Compound, Space group, System, Theory, Remark, Calculated smallest direct gap [eV]
Al2PAs, P-4m2, -, GGA-PBE, -, 1.480
InGa2P3, R3, -, HSE06@PBE, -, 1.522
Sn3S2Te3Se, -, 2D slab, GGA-PBEsol, doubtful: the gap is so narrow that the bands may be crossed or inverted, 0.579
monoclinic YSc2In3N6 (yttrium scandium indium nitride), #12, biaxially strained by +1.5% in the (010) plane, HSE03, -, 2.888